[DFT-HSE06] In7Te (Fm-3m), -1.6% uniaxial strain along [111]: energy difference ΔE with respect to the unstrained lattice = 0.452 meV per atom, axial stress under uniaxial loading (tensile positive) = -0.529 GPa